[r2SCAN+D3(BJ)] HfMoSb4 (Cm), neutral Sb interstitial, 48-atom cell, from the pure elements: formation energy = 4.18 eV
[DFT (PBEsol)] monoclinic ordered In0.625Al0.375As (Pm), neutral arsenic vacancy defect (site 8 of 8), 32-atom supercell, elemental reference states: formation energy = 2.74 eV
[r2SCAN+SOC] tetragonal Hf3Si2 (P4/mbm), neutral hafnium vacancy defect (6-fold site), supercell of 30 atoms, under hafnium-rich conditions (remark: doubtful: it includes the strain energy of another functional's geometry): formation energy = 4.10 eV
[DFT (PBEsol)] Mg2Cd4S3Se3 (P3m1), neutral Se vacancy (next to 3 Cd and 1 Mg), 48-atom cell, from the pure elements: formation energy = 2.80 eV
[r2SCAN meta-GGA] tetragonal HfNi2ZnAl4 (I4/mmm), neutral hafnium vacancy defect, 32-atom supercell, elemental reference states: formation energy = 2.72 eV
[r2SCAN+rVV10] rhombohedral ordered In0.75Ga0.25As0.75Sb0.25 (R3m), neutral gallium vacancy defect, 32-atom supercell, elemental reference states (remark: doubtful): formation energy = 2.65 eV
[r2SCAN meta-GGA] LaNiO6At (P312), neutral At interstitial, 27-atom cell, from the pure elements (remark: doubtful): formation energy = 4.59 eV
[AM05] tetragonal YPt9Ga2 (P4/mmm), neutral platinum vacancy defect (site 4 of 4), 24-atom supercell, elemental reference states (remark: doubtful: it includes the strain energy of another functional's geometry): formation energy = 1.77 eV
[HSE06 hybrid DFT] PtSnNb2S8, neutral sulfur vacancy defect (site 1 of 8) in a sheet, 36-atom supercell, elemental reference states (remark: doubtful: it includes the strain energy of another functional's geometry): formation energy = 1.17 eV
[DFT (PBEsol)] Sc9ZrAl2 (P4/mmm), neutral Al-on-Sc antisite (site 1 of 4), 24-atom cell, from the pure elements: formation energy = -0.76 eV
[MACE-MPA-0 (machine-learned potential)] triclinic Mg2CuTeO6 (P1), neutral oxygen vacancy defect (site 1 of 6), 30-atom supercell, elemental reference states (remark: doubtful): formation energy = 2.47 eV
[r2SCAN meta-GGA] tetragonal MoSn2 (I4/mcm), neutral molybdenum on the tin site, supercell of 24 atoms, under molybdenum-rich conditions: formation energy = 2.18 eV
[PET-OMat-S (machine-learned potential)] hexagonal Hf2Fe3Sn (P6_3/mmc), neutral tin on the hafnium site, 36-atom supercell, elemental reference states: formation energy = 1.11 eV
[PET-MAD-S 1.6 (machine-learned potential)] monoclinic Pb3CdSnS5 (Cm), neutral lead vacancy defect (site 2 of 3), 30-atom supercell, elemental reference states: formation energy = 1.28 eV
[r2SCAN meta-GGA] Ni5Cu3 (R-3m), neutral Cu-on-Ni antisite (site 2 of 3), 32-atom cell, Ni-rich: formation energy = -0.23 eV
[DFT (PBEsol)] monoclinic VSn3S6Se2 (Cm), neutral interstitial copper atom, 24-atom supercell, elemental reference states: formation energy = -0.96 eV
[r2SCAN meta-GGA] hexagonal TiAl3 (P6_3/mmc), neutral aluminum vacancy defect, supercell of 48 atoms, under aluminum-rich conditions: formation energy = 1.25 eV
[r2SCAN+SOC] tetragonal BaPdGeSi2 (I4mm), neutral palladium vacancy defect, 45-atom supercell, elemental reference states: formation energy = 2.81 eV
[optB88-vdW] trigonal NbMo2Se2Te4 (P3m1), neutral molybdenum vacancy defect (site 2 of 2), 36-atom supercell, elemental reference states (remark: doubtful: it includes the strain energy of another functional's geometry): formation energy = 2.47 eV
[PET-MAD-S 1.6 (machine-learned potential)] rhombohedral ScHf4N5 (R-3m), neutral hafnium vacancy defect (site 1 of 2), 30-atom supercell, elemental reference states: formation energy = 1.68 eV
[r2SCAN+D4] tetragonal ordered Ga0.4Al0.6P (I-4m2), neutral interstitial oxygen atom, 50-atom supercell, elemental reference states: formation energy = -1.98 eV
[DFT (PBEsol)] orthorhombic ordered Si0.5Ge0.5 (Imm2), neutral germanium vacancy defect (next to 3 Ge and 1 Si), supercell of 32 atoms, under germanium-rich conditions: formation energy = 2.61 eV
[DFT-LDA] orthorhombic CaLaAgSi3 (Fmmm), neutral lanthanum vacancy defect, 24-atom supercell, elemental reference states: formation energy = 4.21 eV
[r2SCAN meta-GGA] MgCuO2 (Cmme), neutral Mg vacancy, 32-atom cell, from the pure elements (remark: doubtful): formation energy = 5.75 eV